First-principles data

crystal; case; method; remark; result
parallel bilayer GaSe with AbbA BccB stacking; +2% in-plane biaxial strain, sites labeled bottom to top, uppercase for anions and lowercase for cations; DFT (LDA); not checked against measurements; "distance from the top atomic plane of the lower layer to the bottom atomic plane of the upper layer 3.037 angstrom; electrostatic potential offset between vacuum plateaus (top minus bottom) -27.8 mV; in-plane rigid-layer mode frequency 15.2 cm-1; interlayer breathing mode frequency in the rigid-layer approximation 26.2 cm-1; atom-averaged electrostatic potential of the upper layer minus that of the lower layer -30.8 mV"
SnSSe/PtSe2 heterobilayer (top/bottom) in AbC/AcB stacking, upper layer Se-Sn-S bottom to top; anion positions in capital letters, lowest plane first, strained to remove the lattice mismatch; optB86b-vdW; "not checked against measurements; sensitive to the choice of valence shells"; distance from the top atomic plane of the lower layer to the bottom atomic plane of the upper layer 2.945 angstrom
bilayer of GaSe-type GaInSe2 (Se-Ga-In-Se from the bottom) in AbbA BccB stacking; stacking order: bottom → top, anions: uppercase; r2SCAN+rVV10; -; "distance from the top atomic plane of the lower layer to the bottom atomic plane of the upper layer 3.202 angstrom; in-plane rigid-layer mode frequency 13.0 cm-1; interlayer breathing mode frequency in the rigid-layer approximation 23.3 cm-1"
parallel bilayer CaBr2 (CdI2 prototype) in the eclipsed AA stacking AbC AbC; stacking order: bottom → top, anions: uppercase; optB86b-vdW; "not checked against measurements; sensitive to the choice of valence shells"; distance from the top atomic plane of the lower layer to the bottom atomic plane of the upper layer 3.138 angstrom
bilayer of α-In2Se3-type Ga2Te3 (fourfold side up) on α-In2Se3-type Ga2Te3 (fourfold side down) in AbBcA AcBbA stacking; stacking order: bottom → top, anions: uppercase; DFT (LDA); "not checked against measurements; rough, as the gap is nearly or fully closed; a layer's own planes slip at some shifts, so it may keep its form only by symmetry"; distance from the top atomic plane of the lower layer to the bottom atomic plane of the upper layer 3.940 angstrom
bilayer In2S3 in the α-In2Se3 structure with oppositely polarized layers (tetrahedral sides inward, AcBbA BcCaB stacking); compressed along the stacking direction at 2 GPa, stacking written bottom first, anions in caps; DFT (LDA); "not checked against measurements; a layer's own planes slip at some shifts, so it may keep its form only by symmetry"; "distance from the top atomic plane of the lower layer to the bottom atomic plane of the upper layer 2.581 angstrom; electrostatic potential offset between vacuum plateaus (top minus bottom) 12.0 mV; in-plane rigid-layer mode frequency 22.3 cm-1; interlayer breathing mode frequency in the rigid-layer approximation 38.0 cm-1; atom-averaged electrostatic potential of the upper layer minus that of the lower layer 11.4 mV"
bilayer of HfSSe (S-Hf-Se from the bottom) on HfSSe (Se-Hf-S from the bottom) in AcB CbA stacking; stacking order: bottom → top, anions: uppercase; r2SCAN+rVV10; not checked against measurements; "distance from the top atomic plane of the lower layer to the bottom atomic plane of the upper layer 3.151 angstrom; in-plane rigid-layer mode frequency 9.9 cm-1; interlayer breathing mode frequency in the rigid-layer approximation 27.5 cm-1"
a bilayer of MoSiGeN4 (N-Ge-N-Mo-N-Si-N from the bottom) on MoSi2N4 in AbBcBbA BaAcAaB stacking; sites lettered from the bottom, anions in capitals, strained to a common lattice; DFT (LDA); not checked against measurements; "distance from the top atomic plane of the lower layer to the bottom atomic plane of the upper layer 2.799 angstrom; electrostatic potential offset between vacuum plateaus (top minus bottom) 644.3 mV; in-plane rigid-layer mode frequency 23.8 cm-1; interlayer breathing mode frequency in the rigid-layer approximation 31.2 cm-1"
AbC AbC-stacked SnSSe/SnS2 heterobilayer with SnSSe on top, ordered S-Sn-Se from the bottom; anion positions in capital letters, lowest plane first, strained to remove the lattice mismatch; DFT (LDA); not checked against measurements; "distance from the top atomic plane of the lower layer to the bottom atomic plane of the upper layer 2.689 angstrom; electrostatic potential offset between vacuum plateaus (top minus bottom) 297.3 mV; in-plane rigid-layer mode frequency 24.4 cm-1; interlayer breathing mode frequency in the rigid-layer approximation 31.9 cm-1"
AbbA BccB stacking of GaSe-type In2SSe (S-In-In-Se from the bottom) on GaSe-type In2SSe (Se-In-In-S from the bottom); stacking order: bottom → top, anions: uppercase; optB86b-vdW; "not checked against measurements; sensitive to the choice of valence shells"; distance from the top atomic plane of the lower layer to the bottom atomic plane of the upper layer 2.895 angstrom
bilayer of WSiGeN4 (N-Ge-N-W-N-Si-N from the bottom) on WSi2N4 in AbBcBbA BcCaCcB stacking; anion positions in capital letters, lowest plane first, strained to remove the lattice mismatch; rev-vdW-DF2; not checked against measurements; "distance from the top atomic plane of the lower layer to the bottom atomic plane of the upper layer 2.928 angstrom; electrostatic potential offset between vacuum plateaus (top minus bottom) 676.0 mV; in-plane rigid-layer mode frequency 15.2 cm-1; interlayer breathing mode frequency in the rigid-layer approximation 26.0 cm-1"
van der Waals bilayer of monolayer GaSe-type InS on polar monolayer α-In2Se3-type In2S3; (1×1)/(1×1) cell, polar layer strained to fit, dipole directed at the GaSe-type InS on the fourfold-metal side; rev-vdW-DF2; not checked against measurements; "distance from the top atomic plane of the lower layer to the bottom atomic plane of the upper layer 2.900 angstrom; electrostatic potential difference (top vacuum minus bottom vacuum) 1.421 V"
bilayer of GaSe-type GaInS2 (S-Ga-In-S from the bottom) on ZrS2 in AbC AbbA stacking; anion positions in capital letters, lowest plane first, strained to remove the lattice mismatch; DFT (LDA); not checked against measurements; "distance from the top atomic plane of the lower layer to the bottom atomic plane of the upper layer 2.800 angstrom; electrostatic potential offset between vacuum plateaus (top minus bottom) -364.2 mV; in-plane rigid-layer mode frequency 21.5 cm-1; interlayer breathing mode frequency in the rigid-layer approximation 37.1 cm-1"
bilayer of WSiGeN4 (N-Ge-N-W-N-Si-N from the bottom) on WSiGeN4 (N-Si-N-W-N-Ge-N from the bottom) in AbBcBbA BcCaCcB stacking; stacking order: bottom → top, anions: uppercase; optB86b-vdW; not checked against measurements; "distance from the top atomic plane of the lower layer to the bottom atomic plane of the upper layer 2.877 angstrom; electrostatic potential offset between vacuum plateaus (top minus bottom) 85.2 mV; in-plane rigid-layer mode frequency 14.5 cm-1; interlayer breathing mode frequency in the rigid-layer approximation 25.6 cm-1; atom-averaged electrostatic potential of the upper layer minus that of the lower layer 84.3 mV"
bilayer of GaSe-type GaInSe2 (Se-In-Ga-Se from the bottom) on SnSe2 in AbC AccA stacking; anion positions in capital letters, lowest plane first, strained to remove the lattice mismatch; DFT (LDA); not checked against measurements; "distance from the top atomic plane of the lower layer to the bottom atomic plane of the upper layer 2.889 angstrom; electrostatic potential offset between vacuum plateaus (top minus bottom) 358.1 mV; in-plane rigid-layer mode frequency 15.9 cm-1; interlayer breathing mode frequency in the rigid-layer approximation 27.8 cm-1"
AbC AcB-stacked antiparallel heterobilayer of CdCl2 on HfSe2; anion positions in capital letters, lowest plane first, strained to remove the lattice mismatch; r2SCAN+rVV10; not checked against measurements; "distance from the top atomic plane of the lower layer to the bottom atomic plane of the upper layer 3.097 angstrom; electrostatic potential offset between vacuum plateaus (top minus bottom) 51.9 mV; in-plane rigid-layer mode frequency 15.0 cm-1; interlayer breathing mode frequency in the rigid-layer approximation 29.5 cm-1; electron transfer from the bottom layer to the top layer -1.29 ×10¹² cm⁻²"
double-layer MoSSe with AbA BcB stacking order and Se-terminated outer surfaces (planes Se, Mo, S, S, Mo, Se); +2% in-plane biaxial strain, sites labeled bottom to top, uppercase for anions and lowercase for cations; rev-vdW-DF2; "not checked against measurements; sensitive to the choice of valence shells"; distance from the top atomic plane of the lower layer to the bottom atomic plane of the upper layer 2.945 angstrom
bilayer of H-MoSTe (S-Mo-Te from the bottom) in AbA BaB stacking; stacking order: bottom → top, anions: uppercase; r2SCAN+rVV10; rough, as the gap is nearly or fully closed; "distance from the top atomic plane of the lower layer to the bottom atomic plane of the upper layer 3.313 angstrom; in-plane rigid-layer mode frequency 17.2 cm-1; interlayer breathing mode frequency in the rigid-layer approximation 30.4 cm-1"
parallel bilayer of H-WTe2 on SnS2 in AbC AbA stacking; anion positions in capital letters, lowest plane first, strained to remove the lattice mismatch; DFT (LDA); "not checked against measurements; rough, as the gap is nearly or fully closed"; "distance from the top atomic plane of the lower layer to the bottom atomic plane of the upper layer 3.025 angstrom; electrostatic potential offset between vacuum plateaus (top minus bottom) 252.9 mV; in-plane rigid-layer mode frequency 19.2 cm-1; interlayer breathing mode frequency in the rigid-layer approximation 28.3 cm-1"
bilayer of ZrSSe (Se-Zr-S from the bottom) on ZrSSe (S-Zr-Se from the bottom) in AbC AbC stacking; stacking order: bottom → top, anions: uppercase; optB86b-vdW; "not checked against measurements; sensitive to the choice of valence shells"; distance from the top atomic plane of the lower layer to the bottom atomic plane of the upper layer 2.976 angstrom